{"compound": "ZrPtS4", "space_group": "P2/m", "system": "-3% biaxial strain in the (100) plane", "method": "rev-vdW-DF2", "calculated Eg^dir [eV]": 0.715}
{"compound": "orthorhombic perovskite BaTiO₃", "system": "-1% biaxial strain in the (100) plane", "experiment": "unstrained BaTiO3 (tetragonal, P4mm): smallest direct gap 3.05 eV (single crystal, 298 K, from k^2 extrapolation, optical absorption edge)", "method": "DFT-LDA", "calculated Eg^dir [eV]": 2.261}